DFT results

PET-OMat-S (machine-learned potential) gives Zr6IrBiSb (space group P-62m) a VRH shear modulus G of 48.50 GPa, a VRH Young's modulus of 126.6 GPa, a frequency of the highest optical mode at Γ in the computed cell of 218.2 cm^-1, a relative energy vs. P-6 ordering of 0.565 meV atom⁻¹, a polycrystalline Poisson's ratio ν (Hill average) of 0.305 and a longitudinal sound velocity v_l (polycrystalline) of 4.434 km/s.

r2SCAN+rVV10 predicts that KBiHf2O6 (space group Amm2) has a calculated minimum direct band gap of 4.374 eV.